Ta3VB4 (space group Pmm2) / r²SCAN / ΔEf: -0.85 eV atom⁻¹
C4H8N2O2Se (space group P-1), +3% [010] uniaxial strain, lateral dimensions fixed / r2SCAN+D3(BJ) / calculated energy gap: 2.66 eV
Ti2P2O9 (space group P2_1/c), +1.6% [010] uniaxial strain / LDA / calculated energy gap: 2.97 eV
Ga2In3N4As (space group I-4m2) / GFN1-xTB (tight binding) / atomic volume: 16.9 Å³/atom